First-principles data

| Compound | Space group | System | Method | Computed min. direct gap [eV] |
|---|---|---|---|---|
| gallium aluminum phosphide (GaAl2P3) | P3m1 | -1.6% biaxial strain in the (0001) plane | PBE0@PBE | 3.990 |
| ZrSSe | - | ultrathin sheet | LDA | 1.171 |